Simulation summary

When ScTaO4 (space group Cmmm) is calculated with DFT-PBE, the lattice constant a is 6.712 Å, the lattice constant b is 6.931 Å and the lattice constant c is 3.135 Å.
We ran DFT-r2SCAN on a neutral Ge vacancy (site 1 of 5) in SnGe5N8 (space group Pm, no. 6) (28-atom supercell, referenced to the pure elements) (remark: doubtful: it includes the strain energy of another functional's geometry) and found that its formation energy is 9.16 eV.